Calculated properties

formula & space group & theory & result \\
\hline
rhombohedral RbBe$_{2}$(BO$_{3}$)F$_{2}$ & R32, rhombohedral & r2SCAN & principal component of the electric field gradient at the oxygen site 6.01 ×10²¹ V/m²; asymmetry parameter η of the O EFG tensor 0.60; abs(C$_{Q}$) for O 3.72 MHz; highest O NQR frequency 1.05 MHz; principal component of the electric field gradient at the fluorine site 5.35 ×10²¹ V/m²; asymmetry parameter η of the F EFG tensor 0.00 \\
Mn2PtAu4 & C2/m & r2SCAN & principal component of the electric field gradient at the manganese site -1.03 ×10²¹ V/m²; asymmetry parameter η of the Mn EFG tensor 0.80; abs(C$_{Q}$) for Mn 8.21 MHz; highest Mn NQR frequency 2.25 MHz \\
tetragonal La$_{2}$Pt$_{4}$AgSi$_{3}$ & P$\bar{4}$m2, tetragonal & r2SCAN & principal component of the electric field gradient at the lanthanum site -5.14 ×10²¹ V/m²; asymmetry parameter η of the La EFG tensor 0.91; abs(C$_{Q}$) for La 25.6 MHz; highest La NQR frequency 5.00 MHz; principal component of the electric field gradient at the silver site 7.06 ×10²¹ V/m²; asymmetry parameter η of the Ag EFG tensor 0.00 \\
tetragonal BaMg$_{2}$GaGe & I4mm, tetragonal & r2SCAN & principal component of the electric field gradient at the germanium site 5.84 ×10²¹ V/m²; asymmetry parameter η of the Ge EFG tensor 0.00; abs(C$_{Q}$) for Ge 27.7 MHz; highest Ge NQR frequency 4.61 MHz \\
YZr2Sn & Cmcm & r2SCAN & principal component of the electric field gradient at the yttrium site -3.16 ×10²¹ V/m²; asymmetry parameter η of the Y EFG tensor 0.03; principal component of the electric field gradient at the tin site -0.86 ×10²¹ V/m²; asymmetry parameter η of the Sn EFG tensor 0.72 \\
orthorhombic Ca$_{6}$TeS$_{4}$ & Cmcm, orthorhombic & r2SCAN+rVV10 & principal component of the electric field gradient at the tellurium site -13.2 ×10²¹ V/m²; asymmetry parameter η of the Te EFG tensor 0.65 \\
tetragonal Ag$_{2}$PbSeS & I4cm, tetragonal & r2SCAN+rVV10 & principal component of the electric field gradient at the silver site 14.2 ×10²¹ V/m²; asymmetry parameter η of the Ag EFG tensor 0.19; principal component of the electric field gradient at the lead site -12.4 ×10²¹ V/m²; asymmetry parameter η of the Pb EFG tensor 0.00; principal component of the electric field gradient at the selenium site -6.90 ×10²¹ V/m²; asymmetry parameter η of the Se EFG tensor 0.48 \\
monoclinic CdMnH$_{2}$Cl$_{8}$ & C2/m, monoclinic & r2SCAN+U+rVV10 & principal component of the electric field gradient at the cadmium site 5.27 ×10²¹ V/m²; asymmetry parameter η of the Cd EFG tensor 0.99; principal component of the electric field gradient at the manganese site -3.55 ×10²¹ V/m²; asymmetry parameter η of the Mn EFG tensor 0.14; abs(C$_{Q}$) for Mn 28.3 MHz; highest Mn NQR frequency 8.46 MHz \\